Calculated properties

compound & symmetry & case & functional & result & measured \\
\hline
ZnSrSeTe & R3m & constrained to the CdZnSeTe lattice & DFT-PBEsol & mean distance to the nearest neighbour 2.718 Å; mean distance from the Sr site to its 6 nearest neighbours 3.001 Å & - \\
NbTaLi$_2$O$_6$ & R-3 & shear strain of +1.12% between the [11-20] and [1-100] directions & DFT-PBE & mean distance to the nearest neighbour 1.997 Å; shortest distance from Ta to its first shell of neighbours 1.997 Å; longest distance from Ta to its first shell of neighbours 2.003 Å & - \\
ZrBaS$_3$ & P6$_3$/mmc & constrained to the BaZrSe$_3$ lattice & DFT-PBEsol & mean distance to the nearest neighbour 2.760 Å; mean distance from the S site to its 2 nearest neighbours 2.567 Å & - \\
rhombohedral LaAlO3 & R-3c & +3% biaxial strain in the (0001) plane, other dimensions held & DFT (LDA) & mean distance to the nearest neighbour 2.040 Å; shortest distance from O to its first shell of neighbours 1.927 Å; longest distance from O to its first shell of neighbours 1.927 Å & - \\
Hf$_5$CN$_4$ & R-3m & under uniaxial strain of +2% in the [0001] direction, other dimensions fixed & DFT-PBEsol & mean distance to the nearest neighbour 2.262 Å; shortest distance from C to its first shell of neighbours 2.267 Å; longest distance from C to its first shell of neighbours 2.267 Å & - \\
GaIn$_5$Te$_4$Se$_2$ & - & freestanding sheet, +3% in-plane biaxial strain & DFT-PBEsol & mean distance to the nearest neighbour 2.699 Å; height between the outermost atoms 5.555 Å; shortest distance from Se to its first shell of neighbours 2.497 Å; longest distance from Se to its first shell of neighbours 2.705 Å & - \\
Cu$_4$O$_2$SeS & P2 & (001) biaxial strain, ε$_∥$ = -2.25%, ε$_⊥$ = 0 & DFT-PBEsol & mean distance to the nearest neighbour 2.013 Å; shortest distance from S to its first shell of neighbours 2.246 Å; longest distance from S to its first shell of neighbours 2.250 Å & - \\
beta-AgLi & Pm-3m & - & DFT-PBEsol & mean distance to the nearest neighbour 2.688 Å; lattice constant a 3.104 Å; mean distance from the Li site to its 8 nearest neighbours 2.688 Å & a = 3.168 Å (CsCl type) \\
GaTlPAs & Pmm2 & constrained to the TlInPAs lattice & DFT-PBE & mean distance to the nearest neighbour 2.606 Å; mean distance from the Ga site to its 4 nearest neighbours 2.574 Å & - \\
HgCd$_4$Se$_5$ & P3m1 & constrained to the Cd$_4$HgS$_5$ lattice & DFT-PBEsol & mean distance to the nearest neighbour 2.530 Å; mean distance from the Se site to its 4 nearest neighbours 2.531 Å & - \\
AlGaN$_2$ & R3m & constrained to the InAlN$_2$ lattice & DFT (LDA) & mean distance to the nearest neighbour 2.004 Å; mean distance from the Ga site to its 4 nearest neighbours 2.036 Å & - \\
Ti2Si3C5 & R3m & +2.4% biaxial strain in the (0001) plane, other dimensions held & DFT-r2SCAN & mean distance to the nearest neighbour 1.944 Å; shortest distance from C to its first shell of neighbours 1.871 Å; longest distance from C to its first shell of neighbours 2.107 Å & - \\
TaGeSi & Cm & constrained to the WGeSi lattice & DFT (LDA) & mean distance to the nearest neighbour 2.622 Å; mean distance from the Ta site to its 10 nearest neighbours 2.650 Å & - \\
Ga5As4Sb & Cm & on the lattice of In5As4Sb & DFT-PBEsol & mean distance to the nearest neighbour 2.635 Å; mean distance from the Ga site to its 4 nearest neighbours 2.668 Å & - \\
Ti3Al3C5 & P63/mmc & on the lattice of Hf3Al3C5 & DFT-r2SCAN & mean distance to the nearest neighbour 2.116 Å; mean distance from the Ti site to its 6 nearest neighbours 2.327 Å & - \\
Sn$_6$Mn$_6$Lu & P6/mmm & constrained to the LuRe$_6$Sn$_6$ lattice & DFT-PBEsol & mean distance to the nearest neighbour 2.791 Å; mean distance from the Mn site to its 10 nearest neighbours 2.780 Å & - \\
NbVO$_4$ & I-4m2 & (001) biaxial strain, ε$_∥$ = +1%, ε$_⊥$ = 0 & DFT-PBEsol & mean distance to the nearest neighbour 1.988 Å; shortest distance from V to its first shell of neighbours 1.990 Å; longest distance from V to its first shell of neighbours 2.029 Å & - \\
ZrPtSe$_4$ & - & freestanding sheet & DFT-PBEsol & mean distance to the nearest neighbour 2.562 Å; height between the outermost atoms 3.231 Å; lattice constant a 3.715 Å; lattice constant b 6.039 Å; mean distance from the Pt site to its 6 nearest neighbours 2.538 Å & - \\
GeC$_5$ & P3m1 & (0001) biaxial strain, ε$_∥$ = +2.4%, ε$_⊥$ = 0 & DFT-PBEsol & mean distance to the nearest neighbour 1.603 Å; shortest distance from C to its first shell of neighbours 1.509 Å; longest distance from C to its first shell of neighbours 1.718 Å & - \\
BiP$_6$ & C2/m & under uniaxial strain of +1.5% in the [001] direction, other dimensions fixed & DFT-PBEsol & mean distance to the nearest neighbour 2.354 Å; shortest distance from P to its first shell of neighbours 2.231 Å; longest distance from P to its first shell of neighbours 2.904 Å & - \\
In$_3$Au$_2$Sb & R3m & (0001) biaxial strain, ε$_∥$ = -2.25%, ε$_⊥$ = 0 & DFT-PBEsol & mean distance to the nearest neighbour 2.794 Å; shortest distance from Sb to its first shell of neighbours 2.822 Å; longest distance from Sb to its first shell of neighbours 2.837 Å & - \\
Ga$_2$InAs$_3$ & I-4m2 & (001) biaxial strain, ε$_∥$ = +2.4%, ε$_⊥$ = 0 & DFT-PBEsol & mean distance to the nearest neighbour 2.534 Å; shortest distance from Ga to its first shell of neighbours 2.510 Å; longest distance from Ga to its first shell of neighbours 2.517 Å & - \\
VTa$_2$N$_3$ & P-6 & under uniaxial strain of +1.6% in the [1-100] direction, other dimensions fixed & DFT-PBEsol & mean distance to the nearest neighbour 2.053 Å; shortest distance from Ta to its first shell of neighbours 2.021 Å; longest distance from Ta to its first shell of neighbours 2.142 Å & - \\
Re$_2$NbHf & C2/m & constrained to the TaNbRe$_2$ lattice & DFT-r2SCAN & mean distance to the nearest neighbour 2.742 Å; mean distance from the Hf site to its 8 nearest neighbours 2.758 Å & - \\
Sn2ZrTiO6 & Pmm2 & +3% uniaxial strain along [010], other dimensions held & DFT-r2SCAN & mean distance to the nearest neighbour 2.007 Å; shortest distance from O to its first shell of neighbours 1.719 Å; longest distance from O to its first shell of neighbours 2.174 Å & - \\
AuLa & Cmcm & shear strain of +6.75% between the [100] and [001] directions & DFT-r2SCAN & mean distance to the nearest neighbour 3.071 Å; shortest distance from Au to its first shell of neighbours 3.071 Å; longest distance from Au to its first shell of neighbours 3.275 Å & - \\
SiGe & P2/c & (001) biaxial strain, ε$_∥$ = +4.5%, ε$_⊥$ = 0 & DFT-PBE & mean distance to the nearest neighbour 2.577 Å; shortest distance from Si to its first shell of neighbours 2.500 Å; longest distance from Si to its first shell of neighbours 2.897 Å & - \\
Zn$_2$Pb$_4$SeTe$_5$ & Pm & (010) biaxial strain, ε$_∥$ = -2.4%, ε$_⊥$ = 0 & DFT-PBE & mean distance to the nearest neighbour 2.834 Å; shortest distance from Zn to its first shell of neighbours 2.589 Å; longest distance from Zn to its first shell of neighbours 2.719 Å & - \\
GaYN$_2$ & R-3m & constrained to the YInN$_2$ lattice & DFT-PBE & mean distance to the nearest neighbour 2.379 Å; mean distance from the Ga site to its 6 nearest neighbours 2.356 Å & - \\
HgCdTe2 & R3m & on the lattice of PbCdTe2 & PBE+D3(BJ) & mean distance to the nearest neighbour 2.734 Å; mean distance from the Hg site to its 4 nearest neighbours 2.888 Å & - \\
Zn3HgSeSTe2 & P3m1 & on the lattice of Cd3HgSeSTe2 & DFT-PBEsol & mean distance to the nearest neighbour 2.629 Å; mean distance from the Zn site to its 4 nearest neighbours 2.672 Å & - \\
Sn$_3$NbS$_8$ & - & freestanding sheet, +1% in-plane biaxial strain & DFT-PBE & mean distance to the nearest neighbour 2.548 Å; height between the outermost atoms 2.945 Å; shortest distance from Nb to its first shell of neighbours 2.505 Å; longest distance from Nb to its first shell of neighbours 2.505 Å & - \\